Simulation summary

NiCl2 + SiHCl3 → NiH(SiCl3)Cl2 (gas phase, oxidative addition) by ωB97X-D3(BJ) -> Hirshfeld charge on the Ni in the first reactant 0.41 e, Si-H distance (reacting bond in the second reactant) 1.47 Å, Si-H Mayer bond order (reacting bond in the second reactant) 0.94, Hirshfeld charge on the Si in the second reactant 0.35 e